PBEsol+SOC predicts that ordered Ba0.5Sr0.5F2 (P4/mmm) (+2% biaxial strain in the (100) plane, other dimensions held) has a calculated electronic band gap of 6.2 eV. HSEsol predicts that ZrHfSi2O8 (Pmmm) (on the lattice of HfZrGe2O8) has a calculated electronic band gap of 3.0 eV. HSE gives InGa3P4 (R3m) (+3% biaxial strain in the (0001) plane) a calculated electronic band gap of 1.5 eV. PBE0 gives SnSi5 (P3m1) (remark: doubtful: the step to a band edge, which was taken from another method's bands, may not hold here) a calculated electronic band gap of 1.5 eV. GGA-PBEsol gives CuLiS2 (Pnnm) (-4.5% biaxial strain in the (010) plane) a calculated electronic band gap of 0.4 eV. GGA-PBE gives LiCsSO (P3m1) a calculated electronic band gap of 0.9 eV. GGA-PBE gives NaAgTa2O6 (R3) (at 2 GPa) a calculated electronic band gap of 1.9 eV. r2SCAN+D3(BJ) predicts that β-Sn (I41/amd) has a calculated electronic band gap of 0.0 eV. As measured, it has a band gap of 0 eV (a metal, no gap).